Calculated properties

- elementary step CH₃C(O)CHCCH₂* → CH₃CCHCCH₂* + O* on the Al/Cu-terminated η2-CuAl(001) surface, with cell axes ordered b < c < a: r2SCAN+rVV10//rev-vdW-DF2 (remark: the same calculation in rev-vdW-DF2 missed its lab check; the surface itself rearranges) energy barrier for the surface reaction from the adsorbed initial state 1.03 eV, energy of the activated complex relative to the reactant in the gas phase -2.43 eV